Compound, Space group, Case, Method, Remark, "G_bal/G_bal,clean along the same crystal direction"
titanium disilicide, "Fddd, No. 70", "freestanding 0.87 nm (111) film, a < b < c setting, 14 atomic layers, Si-terminated on both faces with the cut 0.28 Å above the next Si layer, ordered O adlayer of 4.4 atoms/nm² on the top face, 300 K, current along [10-1]", DFT (r2SCAN), not checked against measurements; partly reconstructed from the ideal cut; for the clean film: partly reconstructed from the ideal cut, 0.870
aluminum, "Fm-3m, No. 225", "freestanding 0.69 nm (111) film, slab of 3 atomic layers, ordered F adlayer (7.3 atoms/nm²) on the top surface, 300 K, transport along [10-1]", RPBE on rescaled r2SCAN geometries, not checked against measurements; partly reconstructed from the ideal cut, 1.16